First-principles data

When Mo3 S4 Se2 Te2 W1 in P3m1, #156 is calculated with r²SCAN+rVV10 (remark: metallic, and in good metals electrons carry most of the heat), the bulk over shear modulus is 1.50, the longitudinal sound speed is 3.82 km/s, the transverse sound speed is 2.27 km/s, the mean sound speed is 2.51 km/s, the Debye temperature is 274 K and the minimum lattice thermal conductivity is 0.62 W/(m K).
When silver hexafluoroarsenate(V) in P-31c, #163 is calculated with r2SCAN, the calculated band gap is 2.87 eV.